Sr2BaAs in R-3m, #166 / r2SCAN+rVV10 / density: 3.23 g/cm³ / energy above competing phases: 106 meV/atom / cohesive energy: 3.06 eV/atom / states at Fermi level: 0.19 per eV per atom
VTa2O6 in P4_2/mnm, #136 / r2SCAN+U / density: 8.09 g/cm³ / energy above competing phases: -60 meV/atom
Be4SiC3 in P-4m2, #115 / DFT-r2SCAN / density: 2.73 g/cm³ / energy above competing phases: 34 meV/atom / cohesive energy: 5.60 eV/atom
WTiZnLiO6 in R3, #146 / r2SCAN+rVV10 / density: 6.40 g/cm³ / energy above competing phases: 86 meV/atom / cohesive energy: 5.83 eV/atom
DySi3O in P2_1/m, #11 / r2SCAN+rVV10 / density: 4.63 g/cm³ / energy above competing phases: 113 meV/atom
GaPtTa in F-43m, #216 / DFT-r2SCAN / density: 13.58 g/cm³ / energy above competing phases: -90 meV/atom / cohesive energy: 6.18 eV/atom
V3Co2PN in P4/mmm / DFT-r2SCAN / density: 6.75 g/cm³ / energy above competing phases: 340 meV/atom / cohesive energy: 5.01 eV/atom / states at Fermi level: 0.51 per eV per atom
Zn17La2 in R-3m, #166 / DFT-r2SCAN / density: 7.44 g/cm³ / energy above competing phases: -2 meV/atom / cohesive energy: 2.02 eV/atom / states at Fermi level: 0.21 per eV per atom